DFT results

amorphous InGaZnO4 of low density (4.75 g/cm³), O atom (neighbours Ga at 1.84 Å (which has 4 O), In at 2.08 Å (5 O), In at 2.13 Å (5 O)), defect-free, quenched sample 4
functional: HSE06 ΔSCF on r²SCAN geometries
remark: not checked against measurements; a learned potential made the glass
XPS chemical shift ΔEb of the O 1s level relative to its mean in the defect-free film: -0.16 eV

amorphous In-Ga-Zn oxide (In:Ga:Zn = 4:2:3), O atom (of a hydroxyl; neighbours Zn at 2.12 Å (which has 5 O), In at 2.24 Å (6 O), In at 2.31 Å (6 O); H at 0.996 Å; 1.0 Å from the defect) at interstitial H (charge -1; as a hydroxyl; nearest metals In at 2.3 Å, In at 2.5 Å, Zn at 2.5 Å, In at 2.6 Å and In at 2.8 Å)
functional: HSE06 ΔSCF on r²SCAN geometries
remark: a learned potential made the glass; metals trap two of the electrons, and in HSE06 such forms are almost never as stable as charge +1; without the cell's charged background, about 0.2 eV higher per unit of positive charge
XPS chemical shift ΔEb of the O 1s level relative to its mean in the defect-free film: 1.01 eV

orthorhombic HfO2(100)/amorphous SiO2 stack, O atom (bonded to 1 Si at 1.62 Å and 1 Hf at 2.02 Å with an angle of 164°; at the interface) in a stack
functional: PBEsol ΔSCF on HSE06 geometries
remark: atoms' shifts narrowly missed their lab check; one small model of the interface
O 1s BE shift (vs. mean line inside orthorhombic HfO2): 0.33 eV
initial-state part of the O 1s shift (relative to the mean line inside the orthorhombic HfO2): -0.22 eV
final-state (screening) part of the O 1s shift (relative to the mean line inside the orthorhombic HfO2): 0.55 eV

α-cristobalite SiO2(101) with 4.9 single silanols per nm², O atom (in C2H6GaO3; bonded to O and C) of the adsorbed product of the step O-GaMe2* + O3 → O-GaMe(CH2-OOOH)* (earlier: GaMe3 binds at O-H and loses Me as CH4), coverage 0.61 per nm²
functional: PBEsol ΔSCF on r²SCAN+rVV10 geometries
remark: not checked against measurements; the product may have lower forms
O 1s core-level shift with respect to O bound to another O in gaseous O3: -2.55 eV